Relaxed structures from a DFT study of a neutral Ga atom on Si's site in clean Si(001)-2×1, strained by +1.5% in its plane

They can include metastable forms and reference structures, such as a clean host or a free molecule. Learned potentials proposed many of the starting structures, and made any amorphous part.

A slab (GaH32Si223, net moment 1 μB), relaxed in r2SCAN+rVV10 with the first 64 atoms held:
256
Lattice="15.6054 0 0 0 15.6054 0 0 0 30" pbc="T T F"
H 1.144 1.951 6
H 2.758 1.951 6
H 5.045 1.951 6
H 6.659 1.951 6
H 8.946 1.951 6
H 10.56 1.951 6
H 12.848 1.951 6
H 14.462 1.951 6
H 1.144 5.852 6
H 2.758 5.852 6
H 5.045 5.852 6
H 6.659 5.852 6
H 8.946 5.852 6
H 10.56 5.852 6
H 12.848 5.852 6
H 14.462 5.852 6
H 1.144 9.753 6
H 2.758 9.753 6
H 5.045 9.753 6
H 6.659 9.753 6
H 8.946 9.753 6
H 10.56 9.753 6
H 12.848 9.753 6
H 14.462 9.753 6
H 1.144 13.655 6
H 2.758 13.655 6
H 5.045 13.655 6
H 6.659 13.655 6
H 8.946 13.655 6
H 10.56 13.655 6
H 12.848 13.655 6
H 14.462 13.655 6
Si 0 1.951 6.955
Si 3.901 1.951 6.955
Si 7.803 1.951 6.955
Si 11.704 1.951 6.955
Si 0 5.852 6.955
Si 3.901 5.852 6.955
Si 7.803 5.852 6.955
Si 11.704 5.852 6.955
Si 0 9.753 6.955
Si 3.901 9.753 6.955
Si 7.803 9.753 6.955
Si 11.704 9.753 6.955
Si 0 13.655 6.955
Si 3.901 13.655 6.955
Si 7.803 13.655 6.955
Si 11.704 13.655 6.955
Si 0 0 8.3
Si 3.901 0 8.3
Si 7.803 0 8.3
Si 11.704 0 8.3
Si 0 3.901 8.3
Si 3.901 3.901 8.3
Si 7.803 3.901 8.3
Si 11.704 3.901 8.3
Si 0 7.803 8.3
Si 3.901 7.803 8.3
Si 7.803 7.803 8.3
Si 11.704 7.803 8.3
Si 0 11.704 8.3
Si 3.901 11.704 8.3
Si 7.803 11.704 8.3
Si 11.704 11.704 8.3
Si 1.951 0 9.639
Si 5.852 0.001 9.646
Si 9.754 0 9.639
Si 13.655 0.001 9.645
Si 1.95 3.902 9.639
Si 5.852 3.902 9.646
Si 9.753 3.902 9.639
Si 13.655 3.902 9.646
Si 1.951 7.802 9.639
Si 5.852 7.802 9.646
Si 9.754 7.802 9.639
Si 13.655 7.802 9.646
Si 1.95 11.704 9.639
Si 5.852 11.703 9.646
Si 9.753 11.704 9.639
Si 13.655 11.703 9.645
Si 1.951 1.951 10.979
Si 5.852 1.952 10.992
Si 9.753 1.951 10.98
Si 13.655 1.952 10.993
Si 1.951 5.852 10.98
Si 5.852 5.852 10.993
Si 9.753 5.852 10.98
Si 13.655 5.852 10.993
Si 1.951 9.753 10.98
Si 5.852 9.752 10.992
Si 9.753 9.753 10.979
Si 13.654 9.752 10.993
Si 1.95 13.655 10.979
Si 5.852 13.655 10.991
Si 9.754 13.655 10.979
Si 13.655 13.655 10.988
Si 0.008 1.952 12.329
Si 3.894 1.953 12.329
Si 7.81 1.952 12.329
Si 11.696 1.953 12.33
Si 0.008 5.852 12.33
Si 3.894 5.852 12.33
Si 7.81 5.852 12.33
Si 11.696 5.852 12.33
Si 0.008 9.751 12.33
Si 3.894 9.752 12.329
Si 7.81 9.751 12.329
Si 11.696 9.752 12.33
Si 0.005 13.655 12.326
Si 3.894 13.655 12.328
Si 7.81 13.654 12.328
Si 11.699 13.655 12.326
Si 0.007 -0.001 13.67
Si 3.888 0.001 13.67
Si 7.81 0 13.67
Si 11.692 -0.001 13.669
Si 0.016 3.902 13.675
Si 3.895 3.902 13.676
Si 7.816 3.902 13.675
Si 11.695 3.903 13.676
Si 0.009 7.802 13.676
Si 3.888 7.802 13.675
Si 7.809 7.802 13.676
Si 11.688 7.802 13.675
Si 0.012 11.704 13.67
Si 3.895 11.704 13.671
Si 7.816 11.703 13.671
Si 11.697 11.705 13.67
Si 1.946 -0.001 15.036
Si 5.848 0.002 14.991
Si 9.751 -0.001 15.034
Si 13.651 0.003 14.991
Si 1.956 3.903 15.044
Si 5.857 3.904 14.997
Si 9.756 3.903 15.045
Si 13.66 3.903 14.993
Si 1.948 7.801 15.045
Si 5.847 7.8 14.997
Si 9.748 7.801 15.044
Si 13.649 7.801 14.993
Si 1.953 11.705 15.034
Si 5.857 11.701 14.992
Si 9.758 11.705 15.036
Si 13.658 11.701 14.992
Si 5.854 1.951 16.328
Si 13.656 1.954 16.328
Si 5.852 5.852 16.335
Si 13.655 5.852 16.328
Si 5.85 9.752 16.329
Si 13.654 9.75 16.329
Si 5.852 13.655 16.321
Si 13.655 13.655 16.32
Si 1.951 1.946 16.39
Si 9.755 1.945 16.389
Si 1.957 5.852 16.404
Si 9.747 5.853 16.405
Si 1.949 9.759 16.39
Si 9.753 9.757 16.391
Si 1.955 13.653 16.389
Si 9.749 13.657 16.39
Si 3.934 1.95 17.699
Si 7.774 1.949 17.701
Si 11.739 1.955 17.703
Si 15.573 1.954 17.705
Si 3.942 5.852 17.722
Si 7.762 5.853 17.721
Si 11.74 5.851 17.705
Si 15.569 5.853 17.706
Si 11.737 9.75 17.706
Si 15.571 9.75 17.704
Si 3.929 9.754 17.702
Si 7.771 9.754 17.7
Si 3.941 13.651 17.702
Si 7.763 13.659 17.703
Si 11.737 13.657 17.693
Si 15.573 13.652 17.693
Si 11.776 0.001 19.038
Si 7.721 11.707 19.041
Si 11.731 11.71 19.038
Si 15.534 11.704 19.038
Si 3.981 15.603 19.04
Si 15.58 15.6 19.036
Si 7.765 0.003 19.052
Si 3.945 3.888 19.053
Si 7.721 3.887 19.051
Si 11.727 3.903 19.053
Si 15.537 3.905 19.052
Si 3.98 7.817 19.053
Si 7.758 7.815 19.056
Si 11.773 7.798 19.054
Si 15.584 7.801 19.054
Si 3.939 11.702 19.051
Si 9.78 0 20.273
Si 1.931 3.903 20.286
Si 9.719 3.917 20.29
Si 1.984 7.787 20.296
Si 9.774 7.8 20.287
Si 1.924 11.705 20.274
Si 9.72 11.71 20.263
Si 1.984 15.6 20.264
Si 5.83 3.881 20.501
Si 13.626 3.896 20.497
Si 5.872 7.824 20.502
Si 13.685 7.809 20.498
Si 5.83 11.716 20.514
Si 13.626 11.716 20.483
Si 5.873 15.593 20.514
Si 13.685 15.594 20.482
Si 1.947 1.943 21.576
Si 9.773 1.961 21.589
Si 1.938 5.847 21.64
Si 9.766 5.853 21.639
Si 1.931 9.747 21.591
Si 9.756 9.761 21.577
Si 1.952 13.654 21.583
Si 9.752 13.655 21.583
Si 5.821 1.942 21.88
Si 13.667 1.929 21.865
Ga 5.848 5.852 21.897
Si 13.659 5.852 21.878
Si 5.878 9.764 21.882
Si 13.647 9.775 21.868
Si 5.85 13.654 21.907
Si 13.656 13.655 21.883
Si 11.625 1.823 23.093
Si 3.76 1.854 23.127
Si 0.105 2.025 23.097
Si 7.895 1.969 23.091
Si 0.076 5.73 23.12
Si 11.635 5.976 23.118
Si 3.804 9.734 23.095
Si 11.601 9.68 23.095
Si 0.085 9.88 23.095
Si 7.94 9.85 23.125
Si 7.92 13.533 23.126
Si 0.111 13.563 23.107
Si 11.594 13.747 23.105
Si 3.781 13.776 23.128
Si 7.9 5.837 23.16
Si 3.798 5.869 23.163
Si 2.866 11.748 23.839
Si 10.704 11.71 23.837
Si 1.001 15.6 23.837
Si 8.836 15.561 23.838
Si 2.83 3.876 23.88
Si 10.953 3.892 23.92
Si 0.748 7.813 23.941
Si 8.871 7.828 23.88
Si 8.675 3.893 24.204
Si 3.023 7.811 24.21
Si 3.223 0.008 24.549
Si 0.598 3.866 24.516
Si 11.104 7.839 24.513
Si 0.642 11.717 24.516
Si 8.482 11.696 24.547
Si 11.061 15.593 24.514

A slab (GaH32Si223, net moment 0.1 μB), relaxed in r2SCAN+rVV10 with the first 64 atoms held:
256
Lattice="15.6054 0 0 0 15.6054 0 0 0 30" pbc="T T F"
H 1.144 1.951 6
H 2.758 1.951 6
H 5.045 1.951 6
H 6.659 1.951 6
H 8.946 1.951 6
H 10.56 1.951 6
H 12.848 1.951 6
H 14.462 1.951 6
H 1.144 5.852 6
H 2.758 5.852 6
H 5.045 5.852 6
H 6.659 5.852 6
H 8.946 5.852 6
H 10.56 5.852 6
H 12.848 5.852 6
H 14.462 5.852 6
H 1.144 9.753 6
H 2.758 9.753 6
H 5.045 9.753 6
H 6.659 9.753 6
H 8.946 9.753 6
H 10.56 9.753 6
H 12.848 9.753 6
H 14.462 9.753 6
H 1.144 13.655 6
H 2.758 13.655 6
H 5.045 13.655 6
H 6.659 13.655 6
H 8.946 13.655 6
H 10.56 13.655 6
H 12.848 13.655 6
H 14.462 13.655 6
Si 0 1.951 6.955
Si 3.901 1.951 6.955
Si 7.803 1.951 6.955
Si 11.704 1.951 6.955
Si 0 5.852 6.955
Si 3.901 5.852 6.955
Si 7.803 5.852 6.955
Si 11.704 5.852 6.955
Si 0 9.753 6.955
Si 3.901 9.753 6.955
Si 7.803 9.753 6.955
Si 11.704 9.753 6.955
Si 0 13.655 6.955
Si 3.901 13.655 6.955
Si 7.803 13.655 6.955
Si 11.704 13.655 6.955
Si 0 0 8.3
Si 3.901 0 8.3
Si 7.803 0 8.3
Si 11.704 0 8.3
Si 0 3.901 8.3
Si 3.901 3.901 8.3
Si 7.803 3.901 8.3
Si 11.704 3.901 8.3
Si 0 7.803 8.3
Si 3.901 7.803 8.3
Si 7.803 7.803 8.3
Si 11.704 7.803 8.3
Si 0 11.704 8.3
Si 3.901 11.704 8.3
Si 7.803 11.704 8.3
Si 11.704 11.704 8.3
Si 1.95 0 9.639
Si 5.852 0.001 9.646
Si 9.753 0 9.639
Si 13.655 0.001 9.645
Si 1.951 3.902 9.639
Si 5.852 3.902 9.646
Si 9.754 3.902 9.639
Si 13.655 3.902 9.646
Si 1.95 7.802 9.639
Si 5.852 7.802 9.646
Si 9.753 7.802 9.639
Si 13.655 7.802 9.646
Si 1.951 11.704 9.639
Si 5.852 11.703 9.646
Si 9.754 11.704 9.639
Si 13.655 11.703 9.645
Si 1.951 1.951 10.98
Si 5.852 1.952 10.992
Si 9.753 1.951 10.979
Si 13.654 1.952 10.992
Si 1.951 5.852 10.98
Si 5.852 5.852 10.993
Si 9.753 5.852 10.98
Si 13.655 5.852 10.993
Si 1.951 9.753 10.979
Si 5.852 9.752 10.992
Si 9.753 9.753 10.98
Si 13.655 9.752 10.992
Si 1.95 13.655 10.979
Si 5.852 13.655 10.991
Si 9.754 13.655 10.979
Si 13.655 13.655 10.988
Si 0.007 1.952 12.329
Si 3.894 1.953 12.329
Si 7.81 1.952 12.329
Si 11.696 1.952 12.329
Si 0.008 5.851 12.33
Si 3.894 5.853 12.33
Si 7.81 5.851 12.33
Si 11.696 5.853 12.33
Si 0.008 9.752 12.329
Si 3.894 9.752 12.329
Si 7.81 9.751 12.329
Si 11.697 9.752 12.329
Si 0.005 13.654 12.326
Si 3.894 13.655 12.328
Si 7.81 13.654 12.328
Si 11.699 13.655 12.326
Si 0.012 -0.001 13.669
Si 3.894 0.001 13.671
Si 7.816 0 13.671
Si 11.697 0 13.67
Si 0.009 3.902 13.676
Si 3.887 3.903 13.675
Si 7.809 3.902 13.676
Si 11.688 3.903 13.674
Si 0.016 7.801 13.674
Si 3.895 7.802 13.676
Si 7.817 7.801 13.675
Si 11.695 7.802 13.676
Si 0.007 11.704 13.67
Si 3.888 11.704 13.671
Si 7.81 11.703 13.671
Si 11.692 11.705 13.669
Si 1.952 0 15.034
Si 5.857 0.002 14.991
Si 13.659 0.003 14.992
Si 1.948 3.903 15.045
Si 5.846 3.904 14.996
Si 9.748 3.903 15.044
Si 13.649 3.903 14.993
Si 1.956 7.801 15.044
Si 5.857 7.8 14.996
Si 9.756 7.801 15.045
Si 13.66 7.801 14.993
Si 1.946 11.706 15.036
Si 5.848 11.702 14.991
Si 9.752 11.704 15.034
Si 13.651 11.701 14.991
Si 9.758 15.603 15.036
Si 5.849 1.952 16.327
Si 13.654 1.954 16.329
Si 5.852 5.852 16.335
Si 13.655 5.852 16.328
Si 5.855 9.752 16.326
Si 13.656 9.75 16.328
Si 5.852 13.654 16.321
Si 13.655 13.655 16.32
Si 1.948 1.946 16.39
Si 9.754 1.946 16.391
Si 1.956 5.853 16.404
Si 9.748 5.851 16.404
Si 1.95 9.758 16.39
Si 9.756 9.758 16.39
Si 1.954 13.657 16.389
Si 9.75 13.652 16.389
Si 3.929 1.949 17.701
Si 7.77 1.95 17.698
Si 11.737 1.952 17.705
Si 15.571 1.956 17.704
Si 3.941 5.852 17.721
Si 7.762 5.852 17.721
Si 11.741 5.852 17.706
Si 15.569 5.852 17.706
Si 11.739 9.748 17.704
Si 3.934 9.754 17.697
Si 7.775 9.755 17.7
Si 15.572 9.752 17.705
Si 3.941 13.658 17.701
Si 7.763 13.651 17.702
Si 11.737 13.651 17.694
Si 15.572 13.658 17.694
Si 15.532 0.001 19.039
Si 3.983 11.707 19.038
Si 11.778 11.703 19.039
Si 15.58 11.711 19.039
Si 7.72 15.603 19.038
Si 11.73 15.599 19.039
Si 3.938 0.002 19.051
Si 3.981 3.887 19.052
Si 7.759 3.888 19.053
Si 11.775 3.904 19.052
Si 15.584 3.904 19.056
Si 3.944 7.817 19.052
Si 7.722 7.817 19.051
Si 11.726 7.8 19.055
Si 15.535 7.8 19.052
Si 7.765 11.701 19.051
Si 1.923 0 20.272
Si 1.986 3.919 20.296
Si 9.775 3.9 20.281
Si 1.929 7.804 20.281
Si 9.717 7.784 20.293
Si 1.987 11.71 20.263
Si 9.781 11.703 20.272
Si 9.717 15.6 20.262
Si 5.873 3.881 20.501
Si 13.685 3.896 20.5
Si 5.83 7.823 20.5
Si 13.625 7.808 20.499
Si 5.874 11.716 20.513
Si 13.685 11.716 20.485
Si 5.83 15.594 20.513
Si 13.625 15.594 20.486
Si 9.754 1.942 21.576
Si 1.929 1.959 21.59
Si 9.766 5.844 21.635
Si 1.937 5.862 21.636
Si 9.773 9.743 21.59
Si 1.949 9.762 21.575
Si 1.954 13.656 21.581
Si 9.749 13.653 21.581
Si 5.879 1.942 21.88
Si 13.644 1.929 21.872
Ga 5.85 5.852 21.899
Si 13.657 5.852 21.882
Si 5.822 9.761 21.879
Si 13.667 9.775 21.871
Si 5.851 13.655 21.904
Si 13.655 13.654 21.886
Si 0.083 1.823 23.099
Si 7.94 1.856 23.127
Si 3.805 1.974 23.091
Si 11.596 2.03 23.098
Si 11.629 5.726 23.119
Si 0.078 5.976 23.12
Si 0.108 9.674 23.1
Si 7.896 9.73 23.091
Si 3.762 9.848 23.128
Si 11.623 9.882 23.098
Si 3.784 13.532 23.128
Si 11.589 13.564 23.105
Si 0.115 13.744 23.106
Si 7.919 13.778 23.128
Si 3.796 5.836 23.161
Si 7.905 5.869 23.16
Si 1.002 11.706 23.837
Si 8.828 11.748 23.838
Si 2.874 15.561 23.838
Si 10.702 15.603 23.836
Si 0.747 3.891 23.936
Si 8.877 3.877 23.88
Si 2.825 7.827 23.88
Si 10.955 7.812 23.928
Si 3.021 3.894 24.205
Si 8.679 7.81 24.206
Si 8.48 0.009 24.549
Si 11.109 3.867 24.527
Si 0.593 7.836 24.53
Si 3.224 11.695 24.55
Si 11.051 11.719 24.512
Si 0.651 15.589 24.514

A slab (GaH32Si223, net moment 1 μB), relaxed in r2SCAN+rVV10 with the first 64 atoms held:
256
Lattice="15.6054 0 0 0 15.6054 0 0 0 30" pbc="T T F"
H 1.144 1.951 6
H 2.758 1.951 6
H 5.045 1.951 6
H 6.659 1.951 6
H 8.946 1.951 6
H 10.56 1.951 6
H 12.848 1.951 6
H 14.462 1.951 6
H 1.144 5.852 6
H 2.758 5.852 6
H 5.045 5.852 6
H 6.659 5.852 6
H 8.946 5.852 6
H 10.56 5.852 6
H 12.848 5.852 6
H 14.462 5.852 6
H 1.144 9.753 6
H 2.758 9.753 6
H 5.045 9.753 6
H 6.659 9.753 6
H 8.946 9.753 6
H 10.56 9.753 6
H 12.848 9.753 6
H 14.462 9.753 6
H 1.144 13.655 6
H 2.758 13.655 6
H 5.045 13.655 6
H 6.659 13.655 6
H 8.946 13.655 6
H 10.56 13.655 6
H 12.848 13.655 6
H 14.462 13.655 6
Si 0 1.951 6.955
Si 3.901 1.951 6.955
Si 7.803 1.951 6.955
Si 11.704 1.951 6.955
Si 0 5.852 6.955
Si 3.901 5.852 6.955
Si 7.803 5.852 6.955
Si 11.704 5.852 6.955
Si 0 9.753 6.955
Si 3.901 9.753 6.955
Si 7.803 9.753 6.955
Si 11.704 9.753 6.955
Si 0 13.655 6.955
Si 3.901 13.655 6.955
Si 7.803 13.655 6.955
Si 11.704 13.655 6.955
Si 0 0 8.3
Si 3.901 0 8.3
Si 7.803 0 8.3
Si 11.704 0 8.3
Si 0 3.901 8.3
Si 3.901 3.901 8.3
Si 7.803 3.901 8.3
Si 11.704 3.901 8.3
Si 0 7.803 8.3
Si 3.901 7.803 8.3
Si 7.803 7.803 8.3
Si 11.704 7.803 8.3
Si 0 11.704 8.3
Si 3.901 11.704 8.3
Si 7.803 11.704 8.3
Si 11.704 11.704 8.3
Si 1.951 0 9.639
Si 5.852 0 9.647
Si 9.754 0 9.639
Si 13.655 0 9.647
Si 1.951 3.902 9.639
Si 5.852 3.902 9.646
Si 9.753 3.902 9.639
Si 13.654 3.902 9.646
Si 1.951 7.802 9.638
Si 5.852 7.803 9.646
Si 9.754 7.802 9.638
Si 13.655 7.803 9.646
Si 1.95 11.703 9.638
Si 5.852 11.704 9.646
Si 9.753 11.704 9.638
Si 13.654 11.704 9.646
Si 1.951 1.952 10.979
Si 5.853 1.951 10.993
Si 9.753 1.951 10.979
Si 13.654 1.951 10.993
Si 1.951 5.852 10.979
Si 5.853 5.853 10.993
Si 9.753 5.852 10.979
Si 13.654 5.853 10.993
Si 1.95 9.752 10.978
Si 5.853 9.753 10.992
Si 9.753 9.753 10.978
Si 13.654 9.753 10.992
Si 1.951 13.653 10.978
Si 5.853 13.655 10.993
Si 9.753 13.654 10.978
Si 13.654 13.655 10.993
Si 0.008 1.952 12.328
Si 3.894 1.953 12.329
Si 7.811 1.951 12.33
Si 11.695 1.953 12.33
Si 0.008 5.853 12.329
Si 3.894 5.853 12.329
Si 7.812 5.853 12.33
Si 11.695 5.853 12.33
Si 0.008 9.752 12.328
Si 3.893 9.753 12.327
Si 7.812 9.752 12.329
Si 11.695 9.753 12.329
Si 0.008 13.654 12.328
Si 3.893 13.652 12.329
Si 7.812 13.654 12.33
Si 11.694 13.654 12.33
Si 0.009 0.001 13.671
Si 3.883 -0.001 13.668
Si 7.811 0 13.673
Si 11.686 0.001 13.672
Si 0.014 3.903 13.672
Si 3.894 3.904 13.674
Si 7.82 3.902 13.673
Si 11.694 3.903 13.675
Si 0.008 7.803 13.674
Si 3.887 7.805 13.672
Si 7.813 7.803 13.675
Si 11.687 7.804 13.674
Si 0.015 11.702 13.67
Si 3.896 11.7 13.673
Si 7.82 11.701 13.673
Si 11.694 11.703 13.674
Si 1.947 0.004 15.042
Si 9.749 0.002 15.045
Si 13.65 0.002 14.985
Si 1.954 3.905 15.041
Si 5.859 3.903 14.991
Si 9.757 3.903 15.047
Si 13.659 3.904 14.991
Si 1.948 7.807 15.041
Si 5.848 7.803 14.992
Si 9.749 7.802 15.048
Si 13.648 7.803 14.99
Si 1.955 11.705 15.038
Si 5.861 11.695 14.991
Si 9.757 11.699 15.047
Si 13.659 11.702 14.989
Si 5.843 15.6 14.984
Si 5.848 1.945 16.313
Si 13.651 1.95 16.319
Si 5.857 5.854 16.326
Si 13.65 5.854 16.325
Si 5.864 9.747 16.333
Si 13.652 9.752 16.324
Si 5.85 13.648 16.315
Si 13.656 13.656 16.315
Si 1.948 1.956 16.398
Si 9.751 1.952 16.403
Si 1.951 5.857 16.395
Si 9.753 5.853 16.405
Si 9.755 9.75 16.409
Si 1.953 9.758 16.396
Si 1.951 13.656 16.392
Si 9.753 13.653 16.396
Si 7.75 1.944 17.697
Si 3.942 1.954 17.699
Si 11.745 1.957 17.706
Si 15.56 1.96 17.701
Si 3.942 5.855 17.7
Si 7.764 5.854 17.714
Si 11.742 5.852 17.714
Si 15.565 5.865 17.699
Si 7.773 9.736 17.729
Si 11.746 9.747 17.714
Si 3.945 9.759 17.701
Si 15.566 9.763 17.7
Si 7.758 13.645 17.696
Si 3.941 13.651 17.698
Si 11.747 13.655 17.696
Si 15.567 13.661 17.696
Si 3.979 -0.001 19.034
Si 11.782 -0.001 19.038
Si 15.572 0.006 19.039
Si 3.93 3.906 19.046
Si 7.711 3.894 19.036
Si 15.514 3.917 19.04
Si 3.987 7.808 19.038
Si 15.577 7.816 19.045
Si 11.747 11.708 19.044
Si 15.526 11.714 19.041
Si 7.759 15.593 19.036
Si 11.72 3.902 19.059
Si 7.799 7.783 19.093
Si 11.783 7.796 19.066
Si 3.939 11.706 19.051
Si 7.728 11.701 19.051
Si 9.773 15.556 20.248
Si 1.982 0.003 20.257
Si 1.911 3.904 20.256
Si 9.694 3.858 20.258
Si 1.988 7.813 20.258
Si 9.814 7.778 20.334
Si 1.919 11.708 20.263
Si 9.737 11.699 20.262
Si 13.684 0.007 20.497
Si 5.82 3.912 20.509
Si 13.62 3.926 20.512
Si 5.876 7.814 20.51
Si 13.694 7.822 20.512
Si 5.829 11.707 20.515
Si 13.632 11.719 20.509
Si 5.872 15.599 20.498
Si 9.756 1.903 21.516
Si 1.944 1.954 21.572
Si 1.946 5.858 21.561
Si 1.953 9.758 21.582
Si 9.767 9.761 21.567
Si 9.759 13.634 21.589
Si 1.952 13.66 21.573
Ga 9.765 5.749 21.713
Si 5.821 1.95 21.877
Si 13.664 1.964 21.875
Si 5.782 5.871 21.903
Si 13.701 5.881 21.915
Si 5.857 9.758 21.907
Si 13.659 9.774 21.902
Si 5.852 13.66 21.906
Si 13.658 13.672 21.9
Si 11.572 1.928 23.026
Si 7.906 1.993 23.048
Si 3.767 1.851 23.116
Si 0.115 2.06 23.111
Si 0.151 5.763 23.111
Si 3.737 5.969 23.116
Si 3.784 9.659 23.121
Si 11.586 9.721 23.112
Si 7.946 9.845 23.09
Si 0.121 9.868 23.122
Si 7.924 13.545 23.123
Si 0.123 13.564 23.112
Si 3.778 13.764 23.115
Si 11.595 13.817 23.125
Si 7.731 5.871 23.254
Si 11.754 6.082 23.271
Si 0.998 0.01 23.842
Si 2.886 3.904 23.843
Si 10.909 4.049 23.84
Si 2.902 11.711 23.845
Si 10.71 11.768 23.842
Si 8.829 15.596 23.835
Si 1.008 7.821 23.852
Si 8.783 7.798 23.896
Si 8.594 3.941 24.197
Si 3.223 0.004 24.532
Si 11.05 0.095 24.502
Si 0.664 3.907 24.526
Si 3.229 7.817 24.541
Si 0.676 11.718 24.529
Si 8.483 11.693 24.53
Si 11.048 7.909 24.591
